Relaxed structures from a DFT study of MoF4 adsorbed on Mo/N-terminated β-Mo2N(001)

They can include metastable forms and reference structures, such as a clean host or a free molecule. Learned potentials proposed many of the starting structures, and made any amorphous part.

A slab (F4Mo73N36, net moment 0.9 μB), relaxed in rev-vdW-DF2 with the first 72 atoms held:
113
Lattice="12.0037 0 0 -3.0009 9.0027 0 0 0 27.5" pbc="T T F"
Mo 1.511 1.5 6
Mo 7.512 1.5 6
Mo -1.49 4.501 6
Mo 4.511 4.501 6
Mo 1.51 7.502 6
Mo 7.512 7.502 6
N 0.01 0 6.094
N 6.012 0 6.094
N 3.011 3.001 6.094
N 9.013 3.001 6.094
N 0.01 6.002 6.094
N 6.012 6.002 6.094
Mo 4.511 1.5 6.189
Mo 10.513 1.5 6.189
Mo 1.511 4.501 6.189
Mo 7.512 4.501 6.189
Mo -1.49 7.502 6.189
Mo 4.511 7.502 6.189
Mo 3.011 0 7.997
Mo 9.013 0 7.997
Mo 0.01 3.001 7.997
Mo 6.012 3.001 7.997
Mo 3.011 6.002 7.997
Mo 9.013 6.002 7.997
N 1.511 1.5 8.091
N 7.512 1.5 8.091
N -1.49 4.501 8.091
N 4.511 4.501 8.091
N 1.51 7.502 8.091
N 7.512 7.502 8.091
Mo 0.01 0 8.185
Mo 6.012 0 8.185
Mo 3.011 3.001 8.185
Mo 9.013 3.001 8.185
Mo 0.01 6.002 8.185
Mo 6.012 6.002 8.185
Mo 4.511 1.5 9.993
Mo 10.513 1.5 9.993
Mo 1.511 4.501 9.993
Mo 7.512 4.501 9.993
Mo -1.49 7.502 9.993
Mo 4.511 7.502 9.993
N 3.011 0 10.088
N 9.013 0 10.088
N 0.01 3.001 10.088
N 6.012 3.001 10.088
N 3.011 6.002 10.088
N 9.013 6.002 10.088
Mo 1.511 1.5 10.182
Mo 7.512 1.5 10.182
Mo -1.49 4.501 10.182
Mo 4.511 4.501 10.182
Mo 1.51 7.502 10.182
Mo 7.512 7.502 10.182
Mo 0.01 0 11.99
Mo 6.012 0 11.99
Mo 3.011 3.001 11.99
Mo 9.013 3.001 11.99
Mo 0.01 6.002 11.99
Mo 6.012 6.002 11.99
N 4.511 1.5 12.084
N 10.513 1.5 12.084
N 1.511 4.501 12.084
N 7.512 4.501 12.084
N -1.49 7.502 12.084
N 4.511 7.502 12.084
Mo 3.011 0 12.178
Mo 9.013 0 12.178
Mo 0.01 3.001 12.178
Mo 6.012 3.001 12.178
Mo 3.011 6.002 12.178
Mo 9.013 6.002 12.178
N 6.007 0.004 14.043
N 9.025 2.985 14.05
N 6.018 5.998 14.043
Mo 7.502 1.48 14.149
N 3.001 3.018 14.051
N 0.011 6.005 14.054
Mo 1.523 7.518 14.148
Mo 7.5 7.487 14.146
N -2.991 8.999 14.053
Mo 1.501 1.506 14.156
Mo 4.506 1.523 14.249
Mo 10.549 1.527 14.25
Mo -1.481 4.495 14.155
Mo 1.474 4.474 14.25
Mo 4.523 4.521 14.152
Mo 7.517 4.479 14.249
Mo -1.491 7.502 14.26
Mo 4.511 7.503 14.255
Mo 0.045 0.016 16.046
Mo 0.011 3.002 15.973
Mo 3 2.965 16.04
Mo 6.012 3.001 15.963
Mo 9.021 3.037 16.039
Mo -0.027 5.986 16.047
Mo 9.019 6.007 15.97
Mo 0.004 8.999 15.97
Mo 3.026 6.026 16.06
Mo 5.952 6.045 16.115
Mo 3.066 8.957 16.115
Mo 5.997 8.98 16.058
N 7.516 1.556 16.269
N 4.506 4.445 16.272
N 1.446 7.512 16.261
N 7.575 7.491 16.259
N 1.504 1.51 16.353
N -1.486 4.492 16.352
Mo 4.51 7.502 17.96
F 3.088 6.093 18.192
F 5.93 6.076 18.228
F 3.091 8.929 18.227
F 5.932 8.911 18.189
